First-principles data

## C5Si2TiW2 (P3m1), neutral tungsten-site vacancy (site 1 of 2), 40-atom supercell, elemental reference states
optB88-vdW results
remark: doubtful: it includes the strain energy of another functional's geometry
ΔE_f: 2.20 eV

## In2S2Se, neutral sulfur-site vacancy in a sheet, 35-atom supercell, elemental reference states
MACE-MPA-0 (machine-learned potential) results
ΔE_f: 1.00 eV